First-principles data

When CaZnSi2N4 [I-4] is calculated with MS1, the electron effective mass m* is 0.33 m0.

When ordered Ga0.8Al0.2N [R3m] is calculated with r²SCAN+D3(BJ), the electron effective mass m* is 0.20 m0.

We ran GGA-PBEsol on KLiS [P4/nmm] (on the lattice of RbLiS) and found that its electron effective mass m* is 0.33 m0.

We ran LDA on CdScGaSe2Te2 [C2] and found that its electron effective mass m* is 0.64 m0.

When SiTeS4 [P2/m] is calculated with rev-vdW-DF2, the electron effective mass m* is 0.25 m0.

We ran TM on FrCs3Br4 [Cmmm] and found that its electron effective mass m* is 0.39 m0.

We ran GGA-PBEsol on ordered Mg0.2Cd0.2Zn0.6S [R3m] and found that its electron effective mass m* is 0.18 m0.

When CaTaNO2 [I4/mcm] is calculated with r²SCAN, the electron effective mass m* is 0.37 m0.